According to MPB, on r2SCAN with the gap of HSE06, BaSrLuBiO6 in Pc has a shortest wavelength with anomalous dispersion in a waveguide of 738 nm.
At the G0W0 from r2SCAN level, TlNb4O5F in P4/mmm shows a band narrowing at E_F from r2SCAN to G0W0 of -2 %, an occupied quasiparticle bandwidth from one-shot GW on r2SCAN of 8.90 eV and a quasiparticle residue Z_F at the Fermi surface in G₀W₀ starting from r2SCAN of 0.64.
At the DFT-HSE06 level, AgZnInSe3 in I-42d shows a calculated smallest direct gap of 1.25 eV, a volumetric mass density of 5.50 g cm⁻³ and an energy relative to competing phases of 16 meV atom⁻¹.
At the DFT-HSE06 level, Mg3NiO4 in R-3m (remark: the magnetic order is undecided) shows a net magnetic moment μ of 0.2 μB per atom.
According to DFT-r2SCAN, CrV2Te4 in Cm has a plasma frequency anisotropy ω_p,mid/ω_p,max along the principal axes of 0.73, a flat-surface absorptance averaged over the solar spectrum of 63 %, a visible light transmission (VLT) at 10 nm film thickness of 43 %, a −ε′/ε″ (633 nm) of 0.00, a reflectance (633 nm) of 33 % and a reflectance difference between polarizations at 633 nm of 5 points.
According to DFT-r2SCAN, a (221) slab of Nb6InSb in Pm-3 has a work function Φ of 3.9 eV.
At the Boltzmann equation in r2SCAN level, chalcopyrite copper aluminum selenide in I-42d (temperature: 300, grain: 1) shows an average κ_L at 300 K (BTE, r2SCAN) of 5.76 W/m·K, a lattice thermal conductivity along the least conductive direction at 300 K (BTE, r2SCAN) of 5.58 W/m·K, a highest-to-lowest directional ratio of lattice thermal conductivity κ_l at 300 K obtained by solving the BTE with r2SCAN force constants of 1.10, an average phonon linewidth-to-frequency ratio at 300 K from the Boltzmann transport equation with r2SCAN of 1.75 %, a coherence fraction κ_C/(κ_P + κ_C) at 300 K from r2SCAN BTE calculations of 1.95 % and a direction-averaged κ_L (r2SCAN, phonon BTE, 300 K, grain size 1 nm) of 0.373 W/m·K.
According to r2SCAN+rVV10, from the Fermi surface, Co2SbTe2 in P6_3/mmc has a ⟨ħω_p⟩ of 3.95 eV.